According to WC, BaCo2F6 (barium cobalt fluoride) (space group P-31m, trigonal) has a net magnetic moment μ of 0.67 Bohr magnetons per atom.
According to DFT (PBEsol), intermetallic CoIn (space group Pm-3m, cubic) has a net magnetic moment μ of 0.15 Bohr magnetons per atom.
At the DFT (PBEsol) level, intermetallic CrZn (space group Pm-3m, cubic) shows a net magnetic moment μ of 0.00 Bohr magnetons per atom.
At the DFT (r2SCAN) level, V2Nb2O7 (vanadium niobium oxide) (space group C2/m, monoclinic) (with the lattice vectors of V2Ti2O7) shows a net magnetic moment μ of 0.42 Bohr magnetons per atom.
At the hybrid DFT (HSE06) level, intermetallic Ta2Pt9Ni (space group P4/mmm, tetragonal) shows a net magnetic moment μ of 0.12 Bohr magnetons per atom.
According to DFT (r2SCAN), Ag2NiGeSe4 (space group I-4, tetragonal) (ferromagnetic (110) sheets with alternating magnetization) (remark: doubtful) has a net magnetic moment μ of 0.00 Bohr magnetons per atom.
According to DFT (r2SCAN), intermetallic CrFe3 (space group Pm-3n, cubic) (remark: doubtful) has a net magnetic moment μ of 1.40 Bohr magnetons per atom.
At the DFT (r2SCAN) level, Gd2Pt5Si2 (space group P4/mmm) shows a net magnetic moment μ of 1.58 Bohr magnetons per atom.
At the LDA (VWN) level, intermetallic IrMn (space group P4/mmm, tetragonal) ((001) in-plane biaxial strain of +0.5%) shows a net magnetic moment μ of 0.00 Bohr magnetons per atom.
At the PBEsol+SOC level, intermetallic UCoAl (space group P-62m, hexagonal) ((0001) in-plane biaxial strain of +2.25%) shows a net magnetic moment μ of 0.32 Bohr magnetons per atom.
At the AM05 level, Cu2BiMnSe4 (copper bismuth manganese selenide) (space group I-42m, tetragonal) shows a net magnetic moment μ of 0.50 Bohr magnetons per atom.
According to DFT (PBEsol), intermetallic CoPd4Ni2Fe (space group P4mm, tetragonal) has a net magnetic moment μ of 0.96 Bohr magnetons per atom.
According to AM05+SOC, orthorhombic MnCoSi ((001) in-plane biaxial strain of +2%) has a net magnetic moment μ of 1.12 Bohr magnetons per atom.
According to hybrid DFT (HSE06), Pr2Zr2O5S2 (space group I4/mmm) (+1.5% biaxial strain in the (001) plane) has a net magnetic moment μ of 0.36 Bohr magnetons per atom.
According to SCAN+rVV10, FeBi2O6 (iron bismuth oxide) (space group Pnnm, orthorhombic) (P = 20 GPa) has a net magnetic moment μ of 0.10 Bohr magnetons per atom.
According to mBEEF, intermetallic FePd3 (space group I4/mmm, tetragonal) has a net magnetic moment μ of 1.04 Bohr magnetons per atom. In experiments on FePd3 (Cu3Au type, Pm-3m), the saturation moment per atom is 1.06 μB (300 K).
At the r2SCANh level, CsInVCl6 (space group P312) (spins parallel) shows a net magnetic moment μ of 0.33 Bohr magnetons per atom.
At the DFT (r2SCAN) level, intermetallic Ru6Co4CuNi (space group P3m1, trigonal) shows a net magnetic moment μ of 0.69 Bohr magnetons per atom.
At the optB86b-vdW level, intermetallic Hf2MnAu9 (space group P4/mmm, tetragonal) (with the lattice vectors of Nb2MnAu9) shows a net magnetic moment μ of 0.38 Bohr magnetons per atom.
According to hybrid DFT (HSE06), Cr2PdTe6 (chromium palladium telluride) (space group P-31m, trigonal) (P = 4 GPa) has a net magnetic moment μ of 0.59 Bohr magnetons per atom.
According to DFT (r2SCAN), CaSb2RuO6 (space group R3, rhombohedral) (under uniaxial strain of -4.5% in the [0001] direction, other dimensions fixed) has a net magnetic moment μ of 0.20 Bohr magnetons per atom.
At the DFT (r2SCAN) level, CaWMnP2 (calcium tungsten manganese phosphide) (space group I-4m2, tetragonal) (-1% uniaxial strain parallel to [100]) shows a net magnetic moment μ of 0.60 Bohr magnetons per atom.
At the hybrid DFT (HSE06) level, intermetallic Mn4Pt2CuAg (space group C222, orthorhombic) (+3% (001) biaxial strain, out-of-plane dimension fixed) (remark: doubtful: the result may have an error that comes from the set-up or the analysis) shows a net magnetic moment μ of 0.03 Bohr magnetons per atom.
At the DFT (PBEsol) level, DyCuOSe (space group P4/nmm, tetragonal) shows a net magnetic moment μ of 1.25 Bohr magnetons per atom.